Computed values

Q: What does PBEsol ΔSCF on r2SCAN+rVV10 geometries give for an O atom (in a molecule with no bond to the surface; bonded to H and C; accepting an H bond from O, donating an H bond to O) of intact adsorbed iPrOH on (2×1)-reconstructed Si(100) surface with one Si–OH and one Si–H per dimer, all Si–OH on the same side of the row (0.85 nm⁻² coverage)?
A: The O 1s XPS peak position on a binding-energy scale zeroed at the adsorbate-free surface's vacuum level and calibrated with one measured line is 537.03 eV.

Q: What does optB88-vdW//r2SCAN+rVV10 give for the reaction RuO4 → RuO3* + O* at a full inhibitor layer of HCOOH (bound by HCOOH → CHO2* + ½ H2; 5.6 per nm²) on bare TiN(100) slab (A = 1.78 nm² per cell) (remark: not checked against measurements; its electronic state is in doubt)?
A: The ΔETS (vs. separated reactants) is -0.10 eV and the shift of the transition-state energy by the inhibitor, inhibited less uninhibited surface, each at its best site is 5.97 eV.